Computed values

Crystal	Symmetry	Method	Atomic volume [A^3/atom]
Rh2CuGa	Fm-3m	PET-MAD-S 1.6 (machine-learned potential)	13.1